First-principles data

LaYIrGa, (010) surface slab, film thickness ~10 Å, plane indexed on the ordered lattice, In replacing the outermost Ga atoms by r2SCAN meta-GGA => workfunction 3.00 eV
(001) LaRuIn$_{4}$ surface (space group Pmma), thickness t = 14.8 Å by DFT (PBEsol) => workfunction 3.39 eV
(110) Mo$_{8}$Ru surface (space group I4/mmm), thickness t = 13.2 Å by HISS => workfunction 4.89 eV
(11$\bar{2}$0) LaIrAs$_{2}$ surface (space group R$\bar{3}$m), thickness t = 8.1 Å by GAM => workfunction 3.62 eV
V2MoFe (space group Fm-3m), (110) surface, 6.2 Å film by r2SCAN meta-GGA => workfunction 4.76 eV
(101) Hf$_{2}$Au$_{3}$ surface (space group P4/nmm), thickness t = 10.2 Å by r²SCAN+D3(BJ) => workfunction 3.87 eV
(010) Si$_{2}$CGe surface (space group C2/m), thickness t = 8.8 Å by r2SCAN meta-GGA => workfunction 4.59 eV
(11$\bar{2}$0) ordered ScSe$_{0.5}$S$_{0.5}$ surface (space group R3m), thickness t = 10.9 Å by HSE06 hybrid DFT => workfunction 3.12 eV
Ca$_{5}$ZnIn$_{4}$, (110) surface slab, thickness t ≈ 8 Å by HSE06 hybrid DFT => workfunction 3.46 eV
(11$\bar{2}$0) Ni$_{2}$AgIn$_{2}$ surface (space group P$\bar{3}$m1), thickness t = 8.6 Å by r²SCAN+rVV10 => workfunction 4.55 eV
(10$\bar{1}$0) ZrAgAl surface (space group P$\bar{6}$2m), thickness t = 11.7 Å by r2SCAN meta-GGA => workfunction 3.69 eV
MnPdTe2 (space group R3m), sheet, 2 layers by HSE06 hybrid DFT (remark: doubtful) => workfunction 5.20 eV